First-principles data

At the RPBE//r²SCAN+rVV10 level, the reaction Hf(acac)* + F* + Hacac(g) → Hf(acac)2* + HF(g) at a top Hf atom (originally bonded to 6 F) on (-111) facet of HfF4 (A = 1.78 nm² per surface cell) (remark: not checked against measurements) shows a reaction energy for uptake of the ligand of 0.52 eV. At the rev-vdW-DF2 level, atomic F on the Si/Ti-terminated TiSi(210) surface (axes b < c < a, 1.0 F atoms/nm², most stable site) shows a vertical offset of F above the highest atoms of the clean substrate of 1.76 Å, a distance between F and the closest Ti atom of 1.80 Å and a Bader charge on F of -0.64 e. At the r2SCAN level, a Ta atom (bonded to 6 N at 2.05 to 2.29 Å and 2 Ta at 2.74 to 2.79 Å; 4.2 Å into the electrode from the electrode's outer plane) in a stack of amorphous Al2O3 layer between (001)-oriented TaN electrodes (remark: one small model of the interface; the stack has a lower, rebuilt form) shows a Bader charge on Ta in the ground state of 1.77 e. According to r2SCAN, an In atom (bonded to 6 O; 3.95 Å from the defect) at an O vacancy (charge +2; the missing O was bonded to 3 In; nearest metals In at 2.2 Å, In at 2.3 Å, In at 2.4 Å, In at 3.1 Å and In at 3.2 Å) in amorphous In2O3 (a-In2O3) (remark: such values missed their lab check, which had only other elements; a learned potential made the glass) has a nuclear quadrupole interaction constant C_Q(¹¹⁵In) of -200 MHz and an EFG asymmetry parameter η of 0.09. According to r²SCAN+rVV10, one O atom on free-standing monolayer h-BN with a six-atom hole (one ring) (where it lands) has a calculated Γ–Γ electronic gap with 66 membrane atoms per supercell of 2.24 eV. According to binary-encounter-Bethe (BEB) theory on G0W0 levels//ωB97X-D3(BJ), gaseous CrMe2 (name: dimethylchromium) (remark: not checked against measurements) has a Maxwellian electron-impact ionization rate coefficient at T_e = 2 eV of 5.4e-16 m³/s, a Maxwellian electron-impact ionization rate coefficient at T_e = 3 eV of 3.6e-15 m³/s, a Maxwellian electron-impact ionization rate coefficient at T_e = 5 eV of 2e-14 m³/s and a Maxwellian electron-impact ionization rate coefficient at T_e = 10 eV of 9.2e-14 m³/s. According to HSE06, the beryllium-vacancy pair (Be_B–V_B) in h-BN in P63/mmc (at the measured lattice, charge -1, spin 1/2, about C1 symmetry, nucleus: N with 1 B at 1.44 Å, 1 N at 1.59 Å and 1 Be at 1.75 Å, 2.66 Å from the atom with the most spin) has a site-projected net spin of p character (PAW sphere) of 0.025 electrons. According to rev-vdW-DF2, Pt(111) with adsorbed SiF2 has a shortest interfacial Si–Pt bond, adsorbate Si to surface Pt of 2.31 Å and an intramolecular F–Si bond length of the adsorbed species of 1.60 Å. According to HSE06 on r²SCAN geometries, an O atom (bonded to 3 In and 1 Zn; 3.44 Å from the defect) at interstitial H (charge -1; as a hydroxyl; nearest metals In at 2.5 Å, Zn at 2.5 Å, In at 2.6 Å, In at 2.7 Å and In at 3.0 Å) in amorphous ternary oxide containing indium and zinc in a mole ratio of 2 to 1 (remark: such values missed their lab check; a learned potential made the glass; it may ionize in a larger cell; metals trap two of the electrons, and in HSE06 such forms are almost never as stable as charge +1; the sign means little, as η is near 1) has a ¹⁷O NMR quadrupolar coupling parameter C_Q of -1.44 MHz. At the r²SCAN+rVV10 level, the etch step *GaCl2 + *N + HF(g) + H2O(g) → *GaCl2-F + *N-H + H2O(g), where F is shared with Ga (HF splitting its H-F bond over GaCl2 and N, with H2O as the proton's relay) on GaN(0001) at θ(Cl) = 0.75 ML with respect to top-layer Ga (A = 1.05 nm² per surface cell) (remark: not checked against measurements; other bonds change too; the polar slab has an unscreened field; the product isn't quite the equation's) shows an overall reaction energy, separated reactants to separated products of 0.31 eV, an energy change from the separated reactants to the products as adsorbed, desorption not included of -0.67 eV and an energy to desorb the gaseous product of 0.98 eV. According to transition-state theory on HSE06-D3(BJ)//r²SCAN+rVV10, the etch step HF(g) → F (on 1 Ga) + H (on 1 Sb) (HF splitting its H-F bond, starting over Ga and Sb) on adsorbate-free GaSb(110) (1.58 nm² slab model) (remark: not checked against measurements) has a log10 of the reaction rate per free site in s⁻¹ from the gas phase at 1 Torr and 25 °C of 0.8, a log10 of the reaction rate per free site in s⁻¹ from the gas phase at 1 Torr and 250 °C of 1.7, a log10 of the reaction rate per free site in s⁻¹ from the gas phase at 1 Torr and 600 °C of 2.3, a log10 of the elementary-step rate constant in s⁻¹ from the adsorbed state at T = 25 °C of 3.8, a log10 of the elementary-step rate constant in s⁻¹ from the adsorbed state at T = 250 °C of 7.4 and a log10 of the elementary-step rate constant in s⁻¹ from the adsorbed state at T = 600 °C of 9.3. At the optB86b-vdW on r²SCAN geometries level, lanthanum substituting for aluminum in RhAl in Pm-3m (remark: not checked against measurements) shows a heat of solution of lanthanum (references: bulk La and bulk Al) of 3.27 eV.